optB88-vdW//rev-vdW-DF2 predicts that *CH3CH(CH3)NC(CH)NCH(CH3)CH3 → *CH3CH(CH3)NC(C)NCH(CH3)CH3 + *H on the Co/Si-terminated CoSi2(110) facet (remark: the same calculation in rev-vdW-DF2 missed its lab check) has an Ea from the adsorbed reactant of 0.42 eV.

r2SCAN+rVV10 predicts that the reaction O-H* + O-Mg(OH)* → (O)2Mg* + H2O (condensation; following O-H* + MgCp2 → O-Mg(C5H5)* + CpH and then O-Mg(C5H5)* + H2O → O-Mg(OH)* + CpH; the grafted Mg is bonded to two O and one OH of the surface) on hydroxylated m-HfO2(-111) slab carrying 2.3 terminal OH and 2.3 bridging OH groups per square nanometre (1.31 nm² supercell) has a highest occupied level of the slab relative to the vacuum level after the reaction and removal of any gaseous product of -5.83 eV, an E_LUMO of the reacted slab vs. vacuum (any gas-phase product removed) of -1.82 eV and a change in slab dipole per cell along the outward normal from before to after the step, once any volatile product has left of -0.05 e Å.

PBE0-D3(BJ)//ωB97X-D3(BJ) predicts that the gas-phase ion-pair formation e⁻ + Te(SMe)2 → Te(SMe)⁻ + SMe⁺ (rearranged) + e⁻ (remark: not checked against measurements) has a thermodynamic energy threshold E_thr at 0 K of 8.28 eV.

harmonic transition-state theory on RPBE//rev-vdW-DF2 gives the reaction Al(CH3CH(CH2)CH3)3Cl* + ZrCl3* → Al(CH3CH(CH2)CH3)2Cl* + Zr(CH3CH(CH2)CH3)Cl3* on Al-terminated D023-ZrAl3(110) a log10 of the forward rate constant in s⁻¹ at 200 °C, per site at unit coverages of 3.9, a log10 of the forward rate constant in s⁻¹ at 300 °C, per site at unit coverages of 5.3, a log10 of the forward rate constant in s⁻¹ at 400 °C, per site at unit coverages of 6.3 and a log₁₀(k_−1/s⁻¹), reverse step, per site with θ = 1 for each reacting adsorbate, T = 300 °C of 2.6.

RPBE predicts that a single Pb adatom on bare β-Mo2N(001) (remark: the same calculation in r2SCAN+rVV10 missed its lab check on barriers) has a lowest hopping diffusion barrier of 0.731 eV.

r²SCAN predicts that off-center O_Ir paired with off-center S_Ir in iridium (Ir) (Fm-3m, no. 225) (108-site supercell, r = 2.92 Å, lattice-site spacing 2.72 Å, no neighbours of the host in common, O with 3 Ir neighbours, S with 4 Ir neighbours) (remark: this method missed its lab check on indium's pairs in Cu and Ag; may include binding to the vacancies beside the guests) has an E_bind (> 0 attractive, < 0 repulsive) of 0.818 eV.

TASK gives an O vacancy near the interface of ZrO2/SiO2 on Si(001) (located 0.1 Å into the amorphous ZrO2 film from interface 3, the second SiO2/ZrO2 interface, bonded to 1 Si atoms and 2 Zr atoms) (remark: one site in one model; one charge is only metastable; the same calculation in HSE06 missed its lab check) an E(+1/0) − EV, with EV of Si of -0.76 eV.

HSE predicts that Bi on In's site in zinc-blende InSb (F-43m) (with the pure elements as reservoirs) (remark: an unsure finite-size correction; not checked against measurements) has a formation energy in the 0 charge state with the Fermi level at the valence band maximum of 1.55 eV.

r²SCAN gives a Te–In defect pair (Te_Si–In_Si) in silicon (Si) (charge-state-specific ground-state geometry) a lowest diagonal component of the elastic dipole tensor in its principal axes, for charge state +1 and a Fermi level at the valence band edge (positive if it swells the crystal) of 13.3 eV, an intermediate principal component of the defect elastic dipole in charge state +1, Fermi energy at the valence-band maximum, positive for a defect that expands the host of 15.4 eV and a highest principal component of the elastic dipole tensor, P_max (charge state +1, Fermi level at the valence band maximum, positive for expansion of the host) of 15.4 eV.

r2SCAN ΔSCF gives a Ga–Bi defect pair (Ga_Ge–Bi_Ge) in germanium (Ge) (at the measured lattice, charge 0, atom: Bi with 1 Ga at 2.68 Å and 3 Ge at 2.68 Å, part of the defect) (remark: such values missed their lab check, which had only other elements; one k-point can split like atoms by about 0.3 eV; the frozen core may make Bi's shifts too large) a ΔEB(Bi 4f) relative to Bi_Ge (q = +1) of -0.44 eV, a Bi 4f BE shift due to initial-state effects, relative to the Bi-on-Ge defect at q = +1 of -0.45 eV and a final-state component of the Bi 4f CLS (vs. Bi_Ge with q = +1) of 0.01 eV.

GGA-PBEsol gives F diffusion along the coherent interface of W(001) with TiN(001) (matched at 1:1 surface cells, rotated by 0°, TiN strained by 5.9% and 5.9%) (remark: the same calculation in r2SCAN missed its lab check; an idealized interface; metastable, as the host can rebuild around the defect) a F_i migration barrier, [010] direction of 0.65 eV and a F_i migration barrier, [-100] direction of 0.65 eV.

rev-vdW-DF2 gives the band of the wag of H bonded to Mo and Si (the lower in wavenumber of 2 such; one mode per cell) at the reacting site before the step SiH2Cl* → SiH2* + Cl* (earlier: SiH2Cl2 dissociates at its bond to Cl) on pristine Mo(110) (cell area 1.1 nm²) (remark: not checked against measurements) an IIR per cell (E ⊥ surface) of 0.0 km/mol.